Computed values

defect complex of an oxygen vacancy and an added nitrogen atom near the a-Al2O3/a-InGaZnO4 heterointerface (depth in a-Al2O3 = 5.1 Å, relative to interface 2) was studied in HISS (remark: one site in one model; includes a wider rearrangement of the stack; a lower structure may be missing; not checked against measurements), where its detachment energy of nitrogen as a free atom, with the charge state staying at +2 equals 1.37 eV and its binding energy E_b referenced to an isolated N atom, positive for a bound state, for the Fermi level at the conduction band minimum of amorphous InGaZnO4 equals 3.35 eV.